First-principles data

| formula | functional | remark | result |
|---|---|---|---|
| Nb on W's site in free-standing monolayer 2H-WS2 | r²SCAN+rVV10 | a lower bound, as the guest's own compounds aren't counted; not checked against measurements | E_form of the neutral defect, W-rich, Nb reference: bcc bulk -0.63 eV; E_form of the neutral defect, S-rich, Nb reference: bcc bulk -3.18 eV |
| Ru on Mo's site in free-standing monolayer 2H-MoTe2 | rev-vdW-DF2 | not checked against measurements | formation enthalpy of the neutral defect with respect to hcp Ru and bcc Mo 1.15 eV |
| substitutional Ge at the B site with an adjacent H adatom in a freestanding h-BN monolayer | rev-vdW-DF2 | depends on the cell's size; not checked against measurements | formation energy when neutral (from diamond-structure Ge, H2 gas and α-B) 3.55 eV |
| an adatom of S on free-standing monolayer MoS2 (2H) under 4% biaxial tension | rev-vdW-DF2 | not checked against measurements | formation enthalpy of the neutral defect relative to α-S 0.97 eV; zero-charge formation energy in Mo-rich growth conditions 2.24 eV; zero-charge formation energy in S-rich growth conditions 0.97 eV |
| O on Se's site beside O on Se's site in the same plane in free-standing monolayer 2H-WSe2 | r²SCAN+rVV10 | a lower bound, as the guest's own compounds aren't counted; not checked against measurements | energy of formation when neutral, tungsten-rich, taking oxygen from O2 gas -5.08 eV; energy of formation when neutral, selenium-rich, taking oxygen from O2 gas -3.46 eV |
| Ga_Se point defect in suspended monolayer 2H-MoSe2 | rev-vdW-DF2 | a lower bound, as the guest's own compounds aren't counted; not checked against measurements | E_f(q = 0), Mo-rich, μ_Ga = μ(solid Ga) 2.17 eV; E_f(q = 0), Se-rich, μ_Ga = μ(solid Ga) 3.09 eV |
| free-standing single layer of GaTe with one Te atom missing | hybrid DFT (HSE06) | not checked against measurements | charge-neutral formation energy relative to the elemental solid of Te 2.67 eV; zero-charge formation energy in Ga-rich growth conditions 1.74 eV; zero-charge formation energy in Te-rich growth conditions 2.67 eV |
| Ru_Pt in free-standing monolayer 1T-PtSe2 | r²SCAN+rVV10 | a lower bound, as the guest's own compounds aren't counted; not checked against measurements | neutral-state formation energy at Pt-rich chemical potentials, with hexagonal close-packed ruthenium as the Ru source 1.22 eV; neutral-state formation energy at Se-rich chemical potentials, with hexagonal close-packed ruthenium as the Ru source 0.16 eV |
| Sn_Hf in free-standing monolayer 1T-HfSe2 | r²SCAN+rVV10 | not checked against measurements | formation energy when neutral (from α-Sn and hcp Hf) 3.76 eV |
| As on Se's site in free-standing monolayer 1T-ZrSe2 | r²SCAN+rVV10 | depends on the cell's size; a lower bound, as the guest's own compounds aren't counted; not checked against measurements | E_f(q = 0), Zr-rich, μ_As = μ(solid As) 0.10 eV; E_f(q = 0), Se-rich, μ_As = μ(solid As) 2.34 eV |
| nickel adatom on free-standing single-layer 1T-SnSe2 | hybrid DFT (HSE06) | a hybrid suits the metal reservoir poorly; not checked against measurements | ΔHf(q = 0) vs fcc Ni 0.07 eV |
| O on Se's site in free-standing monolayer WSSe (Janus 2H) | r²SCAN+rVV10 | not checked against measurements | formation enthalpy of the neutral defect with respect to O2(g) and Se(s) -2.05 eV |